## tetragonal Rb3AuI2 (space group I4/mmm, #139), (100) face, 7.6 Å thin film
HSE06 hybrid DFT results
calculated band gap: 3.04 eV

## Co4Ni8Cu (space group C2/m), (100) surface, 7.7 Å film
GGA-PBEsol results
calculated band gap: 0.00 eV

## hexagonal Zr3In (space group P63/mmc, #194), (10-10) face, 10.8 Å thin film
HSE06 hybrid DFT results
calculated band gap: 0.00 eV

## trigonal PbCd2STe2 (space group P3m1, #156), (11-20) face, 11.7 Å thin film
DFT-LDA results
calculated band gap: 1.37 eV